When tetragonal ZnPt<sub>5</sub>Rh<sub>4</sub>(110) surface (space group P4/mmm, tetragonal) (t<sub>film</sub> = 7.7 Å) is calculated with DFT (PBEsol), the calculated band gap is 0.00 eV. When the (0001) surface of Pt3Pd (space group P63/mmc) (9.3 Å film) is calculated with HISS, the calculated band gap is 0.00 eV. When orthorhombic AlIn<sub>2</sub>Sb<sub>3</sub>(010) surface (space group Imm2, orthorhombic) (t<sub>film</sub> = 6.8 Å) is calculated with DFT (PBEsol) (remark: doubtful: the gap is so narrow that the bands may be crossed or inverted), the calculated band gap is 0.13 eV. When the (010) surface of CuSbSe (space group Pnma) (8.2 Å film) is calculated with hybrid DFT (HSE06), the calculated band gap is 0.00 eV. We ran hybrid DFT (HSE06) on monoclinic SnAg<sub>5</sub>Au<sub>6</sub>(010) surface (space group C2/m, monoclinic) (t<sub>film</sub> = 8.7 Å) and found that its calculated band gap is 0.00 eV. We ran DFT (r2SCAN) on trigonal Ta<sub>2</sub>C(11-20) surface (space group P-31m, trigonal) (t<sub>film</sub> = 10.7 Å) and found that its calculated band gap is 0.00 eV. Experiment gives bulk Ta2C (hexagonal) a band gap of 0 eV (metallic, no gap). We ran HSEsol+SOC on a (100) film of Sr<sub>4</sub>Sb<sub>2</sub>N (around 10 Å in thickness, indices relative to the ordered structure's axes, outermost Sb exchanged for As) and found that its calculated band gap is 0.00 eV. We ran DFT (PBEsol) on the (101) surface of Cs2TeCl4I2 (space group I4/mmm) (6.3 Å film) and found that its calculated band gap is 2.27 eV.